First-principles data

Calculations on monoclinic Cu3Fe2Se6O18 (space group P21/c, No. 14) with HSE06 yield a calculated band gap of 3.41 eV.
Calculations on YFe3Al9 (space group C2/m) with r2SCAN yield a log moment slope with log volume of 1.68 and a hydrostatic bulk modulus of 112 GPa.